Formula; Space group; Case; Functional; Schottky barrier for electrons against GaN(10−10) by PBEsol with HSE06's edges [eV]; Schottky barrier for holes against GaN(10−10) by PBEsol with HSE06's edges [eV]
beta-ZrSi; Cmcm; partner: GaN(10-10); PBEsol with HSE06's edges; 1.08; 2.12